formula & space group & theory & ΔE$_{f}$ [eV/atom] \\
\hline
FeYCsS$_{3}$ & #11 & r2SCAN+rVV10 & -1.63 \\
K2NiF4-type AgCs$_{2}$F$_{4}$ & #139 & r2SCAN & -2.31 \\